compound & case & functional & remark & lasting energy change (of the relaxed slab holding the Cl and whatever left it, at rest, over the untouched slab and the free projectile) [eV] \\
\hline
Si(100)-2×1 fully covered by F-Si-Si-F dimers & one impact of a neutral 5 eV Cl atom, incident along the normal, on a line that passes 1.31 Å from Si 2.5 Å below the top and 0.63 Å from Si 3.9 Å below the top, slab at 0 K & PBEsol on r²SCAN geometries & not checked against measurements; one trajectory, not a mean & -2.18 \\